Computed values

Crystal & Case & Functional & Remark & Result \\
\hline
α-cristobalite SiO2(101) with 4.9 NH2 per nm² & reaction NH2* + BuSH → SBu* + NH3 (BuSH = butanethiol), 1.63 nm² cell & optB88-vdW//r2SCAN+rVV10 & not checked against measurements; the gaseous product is hardly bound there; the slab has a lower form; the surface is metastable, as it has a lower form & reaction energy before product desorption, relative to the separated reactants 0.02 eV \\
SiN(CH$_3$)$_2$* dissociation to N(CH$_3$)$_2$* + Si* at the (111) surface of molybdenum & - & RPBE//rev-vdW-DF2 & not checked against measurements & Δ$_r$E for separately adsorbed species -0.22 eV \\
CHCHCHCO* dissociation to CCHCHCO* + H* at the (111) surface of rhodium & - & r2SCAN+rVV10//rev-vdW-DF2 & not checked against measurements; the slab's lower magnetic state isn't used & Δ$_r$E for separately adsorbed species -0.36 eV \\
*SiH$_3$Br → *SiH$_3$ + *Br on TaSi$_2$(10-12) (Si-terminated) & - & rev-vdW-DF2 & not checked against measurements & Δ$_r$E for separately adsorbed species -1.27 eV \\
Al(Me-amd)(C$_2$H$_5$)(a) → Al(C$_2$H$_5$)(a) + Me-amd(a) over RhAl(110) with Al/Rh termination & Me-amd: N,N'-dimethylacetamidinate & rev-vdW-DF2 & this method puts whole depositions too far uphill & Δ$_r$E for separately adsorbed species 0.18 eV \\
amorphous silicon oxycarbide with 9% C and no H (modelled as Si42C10O64) & reaction Si-C + HF → Si-F + H-C of one molecule with one Si-C bond, at one 1.97 Å bond picked for a low transition state, with the attacked Si bonded to 2 O and 2 C, and the leaving C to 4 Si at angles of 84°, 104° and 129° to the bond & rev-vdW-DF2 on r2SCAN+rVV10 geometries & the same calculation in r2SCAN+rVV10 missed its lab check on reaction energies; the glass is a bond-switching model & reaction energy ΔE referenced to the isolated molecule and the bare glass, negative if favorable -0.60 eV \\
BHCl* dissociation to BH* + Cl* at the (111) surface of copper & - & RPBE//rev-vdW-DF2 & not checked against measurements & Δ$_r$E for separately adsorbed species 0.21 eV \\
bare (100) face of TiN & reaction [C5H7O2]* + HfCl4 → Cl* + [C5H7O2]HfCl3* at a full inhibitor layer of acetylacetone (enol) (bound by Hacac → C5H7O2* + ½ H2; 3.4 per nm²), supercell area of 1.78 nm² & optB88-vdW//r2SCAN+rVV10 & not checked against measurements; other bonds change too & reaction energy before product desorption, relative to the separated reactants 0.00 eV \\
otherwise clean (2×1)-Si(001) with a lone C atom right below the active site & reaction BH2* → BH* + H* (decomposition of an adsorbed fragment; the group's H moves to a surface Si atom that is three or more bonds from its site, and its B atom bonds to a surface Si atom that is two bonds from its site) at the two atoms of one dimer (Si-BH2 and Si-H), surface supercell of 2.36 nm² & RPBE//r2SCAN+rVV10 & not checked against measurements; the surface rearranged as it relaxed & reaction energy, E(products) − E(reactants) -0.16 eV \\
a-HfO$_2$ slab with 6.7 surface OH per nm² & reaction Mo(C6H6)2 → Mo(C6H6)* + C6H6, supercell area of 1.19 nm² & rev-vdW-DF2//r2SCAN+rVV10 & not checked against measurements; a structure isn't fully relaxed; one patch of a glass that a learned potential made & reaction energy before product desorption, relative to the separated reactants 0.47 eV; reaction energy between isolated reactants and isolated products 0.92 eV \\
fluorine-functionalized amorphous Al$_2$O$_3$ at a coverage of 7.2 F/nm² & reaction F* + MoOCl4 → MoOFCl4* (bound by one of its O in the place of that F), supercell area of 1.11 nm² & HSE06-D3(BJ)//r2SCAN+rVV10 & not checked against measurements; one patch of a glass that a learned potential made; the slab has a lower form & reaction energy before product desorption, relative to the separated reactants -0.69 eV \\
CCCCC* → CCC* + C2* over the Si-terminated (011) facet of RhSi (MnP-type structure, b < a < c) & - & RPBE//rev-vdW-DF2 & not checked against measurements & Δ$_r$E for separately adsorbed species 0.84 eV \\
x = 1.5 composition of a-SiOₓ modeled by Si$_{44}$O$_{66}$ & reaction Si-Si + H2O → Si-OH + H-Si of one molecule with one Si-Si bond, at one 2.41 Å bond picked for a low transition state, with the attacked Si bonded to 2 O and 2 Si, and the leaving Si to 4 Si at angles of 97°, 118° and 121° to the bond & rev-vdW-DF2 on r2SCAN+rVV10 geometries & the same calculation in r2SCAN+rVV10 missed its lab check on reaction energies; the glass is a bond-switching model & reaction energy ΔE referenced to the isolated molecule and the bare glass, negative if favorable -0.17 eV \\
H–H bond breaking (H$_2$* → 2 H*) on Ru(0001) at an acac precoverage of 2.5 per nm² & 1.59 nm² cell, acac: acetylacetonate & rev-vdW-DF2 & not checked against measurements & Δ$_r$E for separately adsorbed species -0.78 eV \\
Si(100)-(2×1) passivated with one F per dimer atom (two per dimer) & etch step (*Si)SiF3 → *SiF + SiF2(g) (SiF2 leaving; once the site has reacted with 2 F2; Ge in place of one of the site's Si neighbours), cell area 1.18 nm² & RPBE//r2SCAN+rVV10 & r2SCAN+rVV10 missed its lab check on desorption & E$_{rxn}$ to the isolated products 1.41 eV; E$_{des}$ of the gaseous product -0.33 eV \\
clean (110) surface of tungsten & reaction [C2H5O]* + MoCl5 → Cl* + [C2H5O]MoCl4 at a full inhibitor layer of ethanol (bound by EtOH → C2H5O* + ½ H2; 6.7 per nm²), supercell area of 1.48 nm² & r2SCAN+rVV10 & not checked against measurements; other bonds change too; the separated products may be too high & reaction energy between isolated reactants and isolated products -0.49 eV \\
OH-terminated anatase TiO$_2$(001) with 4.7 terminal OH groups per nm² & reaction O-H* + SiMe3(NMe2) → O-SiMe3* + HNMe2 (first ligand exchange), surface supercell of 1.28 nm² & r2SCAN+rVV10 & not checked against measurements & energy of the separated products relative to the separated reactants -1.07 eV; reaction energy ΔE, separated reactants → adsorbed products (before desorption) -1.47 eV; product desorption energy 0.40 eV \\
CH$_2$C(C)C* dissociation to CHC(C)C* + H* at the (111) surface of nickel & - & rev-vdW-DF2 & not checked against measurements & Δ$_r$E for separately adsorbed species 0.40 eV \\
Cl/Si$_{0.5}$Ge$_{0.5}$(100)-(2×1) at a coverage of one Cl on each dimer atom & etch step (*Ge)2(*SiCl)GeCl + H(g) → (*Ge)(*SiCl)GeHCl + *Ge• (H• breaking the Ge-Ge back bond), at a site with one Ge that starts bonded to Cl at 2.16, Ge at 2.44, Ge at 2.45 and Si at 2.47 Å, whose 2.45 Å bond breaks, 1.22 nm² cell & r2SCAN+rVV10 & not checked against measurements; one random arrangement of the alloy & energy change on forming the product from the separated reactants -0.97 eV; net energy change from non-interacting reactants to product at the preferred site among those tested -1.02 eV \\
CH(ads) → C(ads) + H(ads) on Pt(111) & - & RPBE//rev-vdW-DF2 & not checked against measurements & Δ$_r$E for separately adsorbed species 0.61 eV \\
amorphous-phase Al$_2$SiO$_5$ & reaction Si-O + NH3 → Si-NH2 + H-O of one molecule with one Si-O bond, one reaction site chosen for a low transition state: 1.57 Å bond, attacked Si 4-fold coordinated by O, leaving O linked to 1 Si and 1 Al at 147° from the bond & r2SCAN+rVV10 & this method missed its lab check on reaction energies; a learned potential made the glass; other bonds change too; the search is unsure in glasses with a metal; the attacked bond doesn't fully break & reaction energy ΔE referenced to the isolated molecule and the bare glass, negative if favorable 0.07 eV \\
Al(CH$_3$)Cl(a) → Al(CH$_3$)(a) + Cl(a) on CoAl(110)-Al/Co & - & r2SCAN+rVV10//rev-vdW-DF2 & this method puts whole depositions too far uphill; the slab's lower magnetic state isn't used & Δ$_r$E for separately adsorbed species -0.36 eV \\
HCO(a) → CH(a) + O(a) on IrAl(110)-Al/Ir & - & r2SCAN+rVV10//rev-vdW-DF2 & not checked against measurements & Δ$_r$E for separately adsorbed species -0.04 eV \\
the reaction Ta(NH2)I4* → Ta(NH)I4* + H* on N-terminated ε-TaN(10-11) & - & RPBE//rev-vdW-DF2 & this method puts whole depositions too far uphill & Δ$_r$E for separately adsorbed species -0.89 eV \\
dissociation of adsorbed SiHN(CH$_3$)$_2$ into adsorbed SiN(CH$_3$)$_2$ and an adsorbed H atom on Si-terminated PtSi(011) (axes b < a < c) & - & optB88-vdW//rev-vdW-DF2 & not checked against measurements & Δ$_r$E for separately adsorbed species -0.20 eV \\
Nb(110) with 3.3 Br per nm² on its terrace & etch step *NbBr + *Br → NbBr2(g) (the Nb is an adatom, and takes Br from the terrace), 1.23 nm² cell & rev-vdW-DF2//r2SCAN+rVV10 & not checked against measurements & ΔE to the adsorbed final state, prior to desorption -0.10 eV \\
the reaction Al(CH3)Cl2* → AlCl2* + CH3* on Al-terminated RuAl(100) & - & rev-vdW-DF2 & this method puts whole depositions too far uphill & Δ$_r$E for separately adsorbed species 0.73 eV \\
surface step cyclo[CCH$_2$CHCHCHCHCH$_2$CH]* → cyclo[CCH$_2$CHCHCHCHCHCH]* + H* on the Al-terminated θ-CuAl$_2$(001) surface & - & r2SCAN+rVV10//rev-vdW-DF2 & not checked against measurements & Δ$_r$E for separately adsorbed species 0.30 eV \\
step in which adsorbed CH3C(O)CHCCHCH and adsorbed O react to give adsorbed CH3C(O)CHCCHC and adsorbed OH on Ir(111) & - & RPBE//rev-vdW-DF2 & not checked against measurements & Δ$_r$E for separately adsorbed species 0.29 eV \\
the reaction CH3CH2CH2CH3* → CH3CH2CH2CH2* + H* on Si-terminated C49-TiSi2(021) (axes a < c < b) & - & rev-vdW-DF2 & not checked against measurements & Δ$_r$E for separately adsorbed species -0.50 eV \\
hydrogenated amorphous silicon carbon nitride (SiCN:H) with 39 at.% H (model composition Si$_{36}$N$_{22}$C$_{28}$H$_{54}$) & reaction Si-C + CH3OH → Si-OCH3 + H-C of one molecule with one Si-C bond, single site chosen for a low-energy transition state: bond length 1.92 Å, Si under attack with 2 N and 2 C neighbors, departing C with 1 H and 3 Si neighbors and angles to the bond of 93°, 102° and 146° & rev-vdW-DF2 on r2SCAN+rVV10 geometries & the same calculation in r2SCAN+rVV10 missed its lab check on reaction energies; the glass is a bond-switching model & reaction energy ΔE referenced to the isolated molecule and the bare glass, negative if favorable -0.87 eV \\
dissociation of adsorbed SiF$_3$CH$_3$ into adsorbed CH$_3$ and SiF$_3$ on the Si-terminated CoSi$_2$(111) surface & - & optB88-vdW//rev-vdW-DF2 & not checked against measurements & Δ$_r$E for separately adsorbed species -0.39 eV \\